Computed values

La2RuAlO6 (P4/mmm, No. 123), external pressure of 12 GPa by DFT (PBEsol) => density of states within about 0.2 eV of the Fermi level 0.330 states/eV per atom
Li2AuSn (F-43m, No. 216), external pressure of 6 GPa by PBEsol+D3(BJ) => density of states within about 0.2 eV of the Fermi level 0.222 states/eV per atom, mean Fermi velocity 11.35 10⁵ m/s
L12-ordered Cu3Ag, +2% biaxial (001) strain at constant perpendicular cell length by AM05 => density of states within about 0.2 eV of the Fermi level 0.282 states/eV per atom, energy relative to the unstrained cell 11.64 meV/atom, mean in-plane stress, positive in tension 6.337 GPa
GdAuAl3 (I4mm) by PW91 (remark: doubtful) => density of states within about 0.2 eV of the Fermi level 0.299 states/eV per atom, spin polarisation near the Fermi level -21.72 %
PtInAl2 (P-3m1, No. 164) by DFT (PBE) => density of states within about 0.2 eV of the Fermi level 0.322 states/eV per atom, mean Fermi velocity 9.265 10⁵ m/s
CSi3 (P-4m2, No. 115) by PW91 => density of states within about 0.2 eV of the Fermi level 0.130 states/eV per atom
CoPd3 (P4/mmm, No. 123), external pressure of 4 GPa by DFT (PBEsol) => density of states within about 0.2 eV of the Fermi level 1.572 states/eV per atom, mean Fermi velocity 2.044 10⁵ m/s, spin polarisation near the Fermi level -56.29 %, largest spin moment on one atom 2.027 μB [lab value: CoPd3 (phase not stated) at ambient pressure: ordered moment 2 μB (for Co, neutron diffraction)]
MgTaO3 (Pm-3m, No. 221) by r2SCAN meta-GGA => density of states within about 0.2 eV of the Fermi level 0.290 states/eV per atom
La3Al (Pm-3m, No. 221), at the lattice parameters of La3Zn by DFT (PBEsol) (remark: doubtful) => density of states within about 0.2 eV of the Fermi level 1.203 states/eV per atom, mean Fermi velocity 3.200 10⁵ m/s
MnFe2Si (Fm-3m, No. 225), +2% strain along the [111] axis, no transverse cell relaxation by DFT (PBE) => density of states within about 0.2 eV of the Fermi level 1.010 states/eV per atom, mean Fermi velocity 1.309 10⁵ m/s, spin polarisation near the Fermi level 98.17 %, largest spin moment on one atom 2.462 μB
NbMoSe4 (P-6m2, No. 187) by DFT-LDA => density of states within about 0.2 eV of the Fermi level 0.472 states/eV per atom
EuTlSSe (R3m, No. 160) by revPBE (remark: doubtful) => density of states within about 0.2 eV of the Fermi level 1.041 states/eV per atom, spin polarisation near the Fermi level 85.06 %
CuSbSe2 (R3m, No. 160) by r2SCAN+rVV10 => density of states within about 0.2 eV of the Fermi level 0.425 states/eV per atom, mean Fermi velocity 3.737 10⁵ m/s
FeCo3B4 (Pm, No. 6), +0.5% uniaxial deformation along [001] by DFT (PBE) => density of states within about 0.2 eV of the Fermi level 0.504 states/eV per atom, spin polarisation near the Fermi level -46.01 %, largest spin moment on one atom 1.041 μB, energy relative to the unstrained cell 0.183 meV/atom, uniaxial stress, positive in tension 1.309 GPa
MnCoNiPb (F-43m, No. 216), at the lattice parameters of MnCoNiSn by DFT (PBE) => density of states within about 0.2 eV of the Fermi level 0.880 states/eV per atom, mean Fermi velocity 3.168 10⁵ m/s, spin polarisation near the Fermi level -45.61 %, largest spin moment on one atom 3.357 μB
CdSnPBi (R3m) by DFT (PBE) (remark: doubtful) => density of states within about 0.2 eV of the Fermi level 0.049 states/eV per atom